Simulation summary

compound, symmetry, case, functional, local spin population from Voronoi analysis [electrons]
monoclinic HfO2, -, "Sn_Hf–W_Hf, charge -2, spin 1, about C1 symmetry, nucleus: Hf with 7 O at 2.06 to 2.26 Å, 3.39 Å from the atom with the most spin", r²SCAN on HSE06 geometries, 0.006
3C-SiC, "F-43m, #216", "Mo_Si center, 3C polytype, charge 0, spin 1, about Td symmetry, nucleus: Si with 4 C at 1.89 Å, 4.36 Å from the atom with the most spin, mean of 6 alike", PBEsol on HSE06 geometries, 0.001